Computed values

Compound	Space group	Method	Polycrystalline shear modulus in the Voigt-Reuss-Hill approximation [GPa]	Young's modulus (Voigt–Reuss–Hill average) [GPa]	Elastic constant C11 [GPa]	Elastic constant C12 [GPa]	Elastic constant C13 [GPa]	Elastic constant C33 [GPa]
Hg3S2Te	P3m1	r²SCAN	12.29	34.05	71.41	39.45	35.61	79.92